Relaxed structures from a DFT study of the etch step CCl4(g) → CCl2 (near the surface, with no covalent bond to it) + Cl (on 1 Ge) + Cl (on 1 Si) (CCl4 breaking its C-Cl bond) on bare Si0.5Ge0.5(100), with buckled dimers (p(2×2))

They can include metastable forms, forms that only their symmetry keeps from distorting, and reference structures, such as a clean host or a free molecule. Many lattices were held, and may come from another functional. Learned potentials proposed many of the starting structures, and made any amorphous part.

A slab (1 C, 4 Cl, 28 Ge, 16 H and 28 Si atoms), relaxed in r2SCAN+rVV10 with the first 32 atoms held:
77
Lattice="11.0667 0 0 0 11.0667 0 0 0 27.5" pbc="T T F"
H 3.598 0.842 6.015
H 9.121 0.841 6.005
H 4.704 1.916 6.021
H 10.257 1.954 6.036
H 0.807 3.582 6.037
H 6.372 3.599 6.017
H 1.93 4.685 6.029
H 7.483 4.721 6.046
H 9.133 6.326 6.044
H 3.584 6.371 6
H 4.724 7.489 6.036
H 10.237 7.505 6.044
H 0.831 9.102 6.049
H 6.342 9.119 6.042
H 1.928 10.234 6.017
H 7.467 10.225 6.018
Ge 2.767 0 6.959
Ge 8.3 0 6.959
Si 0 2.767 6.959
Ge 5.533 2.767 6.959
Ge 2.767 5.533 6.959
Si 8.3 5.533 6.959
Si 0 8.3 6.959
Si 5.533 8.3 6.959
Si 1.383 1.383 8.343
Ge 6.917 1.383 8.343
Si 4.15 4.15 8.343
Ge 9.683 4.15 8.343
Si 1.383 6.917 8.343
Si 6.917 6.917 8.343
Ge 4.15 9.683 8.343
Ge 9.683 9.683 8.343
Si 2.73 2.812 9.675
Si 0.048 5.515 9.701
Ge 5.527 5.547 9.721
Ge 2.766 8.268 9.75
Si 8.239 8.307 9.685
Si 5.546 11.054 9.721
Ge 0.013 0.025 9.773
Ge 8.339 2.731 9.789
Ge 4.105 1.374 11.011
Si 6.937 4.17 11.04
Ge 9.654 6.907 10.983
Si 1.369 4.136 11.119
Si 1.432 9.695 11.083
Si 9.72 1.379 11.229
Ge 6.88 9.659 11.174
Ge 4.179 6.931 11.254
Ge 5.515 2.845 12.382
Si 8.215 5.58 12.362
Ge 11.044 8.326 12.401
Si 2.786 11.035 12.427
Si 0.088 2.71 12.537
Ge 2.739 5.473 12.61
Ge 8.359 11.014 12.627
Si 5.52 8.35 12.704
Ge 9.717 4.203 13.804
Ge 6.774 1.317 13.906
Si 1.525 1.361 13.883
Si 7.025 6.933 13.888
Ge 4.094 3.992 14.013
Ge 1.446 7.041 13.991
Si 9.673 9.529 14.009
Si 4.038 9.764 13.959
Si 10.376 6.326 14.648
Si 0.678 10.386 14.625
Ge 7.63 3.405 14.733
Si 5.936 5.173 15.02
Si 4.831 0.599 15.12
Ge 8.684 7.831 15.489
Ge 2.349 8.818 15.492
Ge 3.074 2.307 15.577
Cl 6.823 10.03 16.81
C 5.532 0.206 16.888
Cl 5.696 5.564 17.039
Cl 6.205 1.705 17.62
Cl 4.216 10.678 17.932

A slab (1 C, 4 Cl, 28 Ge, 18 H and 28 Si atoms), relaxed in r2SCAN+rVV10 with the first 32 atoms held:
79
Lattice="11.0667 0 0 0 11.0667 0 0 0 27.5" pbc="T T F"
H 3.598 0.842 6.015
H 9.121 0.841 6.006
H 4.704 1.916 6.02
H 10.257 1.954 6.036
H 0.807 3.582 6.037
H 6.372 3.599 6.016
H 1.93 4.685 6.029
H 7.483 4.721 6.046
H 9.133 6.326 6.044
H 3.584 6.371 6
H 4.724 7.488 6.036
H 10.237 7.505 6.044
H 0.831 9.102 6.049
H 6.342 9.119 6.042
H 1.928 10.234 6.016
H 7.467 10.225 6.018
Ge 2.767 0 6.959
Ge 8.3 0 6.959
Si 0 2.767 6.959
Ge 5.533 2.767 6.959
Ge 2.767 5.533 6.959
Si 8.3 5.533 6.959
Si 0 8.3 6.959
Si 5.533 8.3 6.959
Si 1.383 1.383 8.343
Ge 6.917 1.383 8.343
Si 4.15 4.15 8.343
Ge 9.683 4.15 8.343
Si 1.383 6.917 8.343
Si 6.917 6.917 8.343
Ge 4.15 9.683 8.343
Ge 9.683 9.683 8.343
Si 2.724 2.81 9.669
Si 0.045 5.524 9.703
Ge 5.537 5.534 9.723
Ge 2.768 8.267 9.748
Si 8.236 8.321 9.687
Si 5.546 11.049 9.72
Ge 0.008 0.028 9.771
Ge 8.337 2.73 9.791
Ge 4.111 1.387 10.991
Ge 9.639 6.914 10.976
Si 1.368 4.133 11.118
Si 6.938 4.157 11.058
Si 1.421 9.687 11.077
Si 9.711 1.372 11.234
Ge 4.191 6.929 11.242
Ge 6.886 9.672 11.195
Si 8.245 5.573 12.35
Ge 5.544 2.771 12.375
Ge 11.041 8.32 12.4
Si 2.803 11.027 12.387
Si 0.042 2.752 12.537
Ge 2.738 5.487 12.599
Si 5.542 8.317 12.705
Ge 8.345 11.042 12.673
Si 1.444 1.297 13.809
Ge 9.642 4.214 13.804
Ge 4.218 4.081 13.946
Si 7.053 6.893 13.893
Si 4.036 9.729 13.93
Ge 6.844 1.444 13.966
Ge 1.431 7.034 13.99
Si 9.658 9.517 14.019
Si 0.673 10.316 14.65
Si 10.382 6.29 14.67
Si 4.958 0.487 15.102
Si 6.069 5.111 15.089
Ge 3.23 2.195 15.152
Ge 7.792 3.361 15.164
Ge 8.691 7.819 15.503
Ge 2.374 8.782 15.499
H 2.786 2.533 16.581
H 8.291 3.091 16.588
C 5.409 0.145 16.951
Cl 5.565 5.664 17.026
Cl 6.721 9.99 16.981
Cl 5.97 1.658 17.724
Cl 4.01 10.599 17.87

A slab (1 C, 4 Cl, 28 Ge, 16 H and 28 Si atoms), relaxed in r2SCAN+rVV10 with the first 32 atoms held:
77
Lattice="11.0667 0 0 0 11.0667 0 0 0 27.5" pbc="T T F"
H 3.598 0.842 6.015
H 9.121 0.841 6.006
H 4.704 1.916 6.02
H 10.257 1.954 6.036
H 0.807 3.582 6.037
H 6.372 3.599 6.016
H 1.93 4.685 6.029
H 7.483 4.721 6.046
H 9.133 6.326 6.044
H 3.584 6.371 6
H 4.724 7.488 6.036
H 10.237 7.505 6.044
H 0.831 9.102 6.049
H 6.342 9.119 6.042
H 1.928 10.234 6.016
H 7.467 10.225 6.018
Ge 2.767 0 6.959
Ge 8.3 0 6.959
Si 0 2.767 6.959
Ge 5.533 2.767 6.959
Ge 2.767 5.533 6.959
Si 8.3 5.533 6.959
Si 0 8.3 6.959
Si 5.533 8.3 6.959
Si 1.383 1.383 8.343
Ge 6.917 1.383 8.343
Si 4.15 4.15 8.343
Ge 9.683 4.15 8.343
Si 1.383 6.917 8.343
Si 6.917 6.917 8.343
Ge 4.15 9.683 8.343
Ge 9.683 9.683 8.343
Si 2.722 2.812 9.669
Si 0.043 5.524 9.703
Ge 5.535 5.536 9.724
Ge 2.766 8.27 9.747
Si 8.237 8.317 9.689
Si 5.545 11.051 9.721
Ge 0.012 0.031 9.771
Ge 8.335 2.731 9.792
Ge 4.1 1.38 10.993
Ge 9.639 6.908 10.984
Si 1.365 4.135 11.117
Si 6.938 4.162 11.062
Si 1.421 9.689 11.079
Si 9.715 1.375 11.23
Ge 4.189 6.931 11.24
Ge 6.885 9.67 11.191
Ge 5.531 2.776 12.375
Si 8.234 5.572 12.372
Ge 11.04 8.323 12.399
Si 2.805 11.025 12.404
Si 0.04 2.755 12.537
Ge 2.724 5.5 12.594
Si 5.537 8.319 12.703
Ge 8.352 11.039 12.658
Si 1.434 1.306 13.817
Ge 9.65 4.206 13.827
Ge 6.851 1.434 13.941
Ge 4.197 4.102 13.948
Si 7.045 6.909 13.9
Si 4.038 9.72 13.94
Ge 1.431 7.047 13.994
Si 9.659 9.522 14.015
Si 0.672 10.324 14.649
Si 10.38 6.299 14.662
Si 4.971 0.489 15.077
Si 6.048 5.129 15.081
Ge 3.233 2.197 15.15
Ge 7.768 3.356 15.167
Ge 8.691 7.827 15.502
Ge 2.373 8.789 15.513
C 5.434 0.189 16.931
Cl 5.538 5.676 17.017
Cl 6.705 9.995 16.991
Cl 6.057 1.704 17.662
Cl 4.017 10.727 17.873
